DFT results

RP-structured Sr₄Ti₃O₁₀, (001) film at +2% biaxial strain, space group Aea2, the ideal Ruddlesden-Popper cell's axes a ≤ b, single domain at 0 K and fixed strain | PBEsol (remark: the same calculation in r2SCAN+rVV10 missed its lab check; the cell is polar, so this may be a frozen ferroelectric's response) | out-of-plane ε_r between E = −1 and +1 MV/cm: 30.4 | out-of-plane ΔP at 1 MV/cm: 2.61 μC/cm2 | energy density ∫E dP on charging to 1 MV/cm along the surface normal: 1.30 J/cm³
low-density a-InGaZnO₄ model with ρ = 5.53 g·cm⁻³, Zn atom (bonded to 4 O; to 5 O without the defect; 2.51 Å from the defect) at an O vacancy (charge 0; the missing O was bonded to 2 Ga and 3 Zn; nearest metals Zn at 1.7 Å, Ga at 1.7 Å, Ga at 2.3 Å, Zn at 2.4 Å and Zn at 2.5 Å) | LAK on r2SCAN geometries (remark: such values missed their lab check; a learned potential made the glass) | ⁶⁷Zn quadrupolar coupling constant C_Q: 15.6 MHz
w-GaN:Lu with Lu at 16.7% of cation sites, film orientation (0001), -1% biaxial strain, single quasi-random Ga₄₀Lu₈N₄₈ supercell, mono-domain | PBEsol (remark: the same calculation in r2SCAN+rVV10 missed its lab check) | piezoelectric strain coefficient d33,f of a clamped thin film, normal to the film plane: 3.26 pm/V
gaseous SnH3(NEt2)⁻, doublet, anion of: (diethylamido)trihydridotin | ωB97X-D3(BJ) (remark: the ion is at best metastable) | maximum Hirshfeld spin population on a single terminal H atom bonded to the central Sn: 0.18 | Hirshfeld spin population of the diethylamido group: 0.29
baddeleyite-type hafnium(IV) oxide, v_O-Sn_Hf complex, O site, CN = 3 (Hf), d_avg = 2.08 Å, M = 0 μB (q = +2), 1 μB (q = +1), metastable at q = +2 | r2SCAN (remark: one charge is never the lowest (negative U); the host also self-traps holes; such values missed their lab check) | PL FWHM (0 K, hole capture, initial charge +1): 0.51 eV
O vacancy in a stack of amorphous Al₂O₃ sandwiched between TiN(001) electrodes, distance to the outermost electrode plane 5.4 Å, interface 1, in am-Al₂O₃, coordination 3 Al, sheet density 8.6×10¹³ cm⁻² | r2SCAN (remark: one site in one model) | formal charge state of the defect at the electrode's E_F: 0.00 e | defect-to-electrode electron transfer (Bader charge analysis): -0.03 | d_min(Al–Al) across the vacancy: 2.80 Å
trimolybdenum silicide (#223), C substituting for Si in an off-center position | r2SCAN (remark: not checked against measurements) | formation energy relative to the most stable C site in the extreme Mo-rich limit, where a native defect has zero formation energy: 0.00 eV | formation energy relative to the most stable C site in the extreme Si-rich limit, where a native defect has zero formation energy: 2.47 eV | formation energy above that of the most favorable C site, for chemical potentials at the middle of their allowed range: 0.52 eV
ionizing collision of an electron with a free IF₅ molecule producing IF₄ + F⁺ + 2e | B2GP-PLYP-D3(BJ)//ωB97X-D3(BJ) (remark: not checked against measurements) | thermochemical reaction threshold ΔE(0 K): 21.04 eV
w-aluminium nitride, Ge_N defect, charge +2, spin 3/2, about C3v symmetry, nucleus: Al with 4 N at 1.86 to 2.11 Å, 1 Ge at 2.44 Å and 3 Al at 2.61 Å, 2.44 Å from the atom with the most spin | r2SCAN on HSE06 geometries (remark: the isotropic part lacks core polarization) | isotropic component of the aluminum-27 hyperfine interaction: -13.2 MHz | ²⁷Al anisotropic hyperfine constant b (A∥ = a + 2b): 2.78 MHz
a-Al₂O₃ with a surface OH coverage of 7.2 per nm², reaction [C5H7O2]* + AlMe2(OiPr) → Me* + [C5H7O2]AlMe(OiPr)* (AlMe2(OiPr) = isopropoxodimethylaluminium) at a full inhibitor layer of acetylacetone (enol) (bound by Hacac + OH* → C5H7O2* + H2O; 3.6 per nm²), 1.11 nm² supercell | optB88-vdW//r2SCAN+rVV10 (remark: not checked against measurements; a product has no bond to the surface, and might desorb; one patch of a glass that a learned potential made; the slab has a lower form) | energy of the adsorbed products relative to the separated reactants: -2.53 eV
SiH₃CH₃(ads) → SiH₂CH₃(ads) + H(ads) on Si-terminated RhSi(011) (MnP type, axes b < a < c) | harmonic transition-state theory on RPBE//rev-vdW-DF2 | log10 of the reverse reaction rate per site in s⁻¹ at unit coverages and 300 °C: 4.9 | log₁₀ of the surface reaction probability per collision from the gas phase at 300 °C: -5.1
w-Zn₀.₆₇Mg₀.₃₃O:Be with Be at 16.7% of cation sites, cell and ions relaxed to zero stress, single Zn₂₄Mg₁₆Be₈O₄₈ SQS cell | r2SCAN (remark: the same calculation in HSE06 missed its lab check) | calculated energy band gap (counting any defect levels): 2.60 eV
clean Cu(111), reaction Ru(chd)(CO)3 → Ru(CO)3* + chd* (Ru(chd)(CO)3 = tricarbonyl(1,3-cyclohexadiene)ruthenium), 0.88 nm² supercell, gas pressure 10 Pa | transition-state theory on r2SCAN+rVV10 (remark: this method missed its lab check on sticking probabilities; a lower path may exist; a lower, reacted state exists; crowded by its periodic images; the product can fall back, so it assumes a further step that takes 1 s) | log10 of the net turnover frequency in s⁻¹ at 150 °C, neglecting competing reactions: 4.2 | log10 of the net turnover frequency in s⁻¹ at 250 °C, neglecting competing reactions: 3.9 | log10 of the net turnover frequency in s⁻¹ at 350 °C, neglecting competing reactions: 1.6 | log10 of the net turnover frequency in s⁻¹ at 450 °C, neglecting competing reactions: -0.3
germanium (#227), (111) CTB, normal strain of −3% across the plane (negative = compressive), σ_⊥ held at the resulting value and its work included, one per 35 Å in a periodic cell | HSE06 on r2SCAN geometries (remark: not checked against measurements) | calculated band gap of the perfect crystal: 0.343 eV
AlP (F-43m), interstitial Cu at the intrinsic stacking fault on (111), charge +1 | HSE06 on r2SCAN geometries (VASP) (remark: not checked against measurements; uncertain by about 0.005 eV from the potential step across the fault) | minimum segregation energy over sites in the planar fault, for the side of the polar fault on which the defect has the lower energy, negative if bound to the fault: 0.262 eV | minimum segregation energy over sites near the planar fault, for the side of the polar fault on which the defect has the lower energy, negative if bound to the fault: -0.003 eV
rutile TiO₂ with 1 Ti replaced by Sc and 1 interstitial hydrogen in a supercell of 8 formula units, most stable configuration found, fully relaxed cell, P1 symmetry, parent rutile axes a ≤ b, monodomain response at 0 K and fixed strain | PBEsol (remark: the same calculation in r2SCAN+rVV10 missed its lab check; undoped rutile TiO2 comes out much too soft) | c-axis large-signal dielectric constant κ for a ±1 MV/cm field swing: 102 | ΔP_c at 1 MV/cm: 8.97 μC/cm2 | dielectric energy density at an applied field of 1 MV/cm in the c direction: 4.45 J/cm³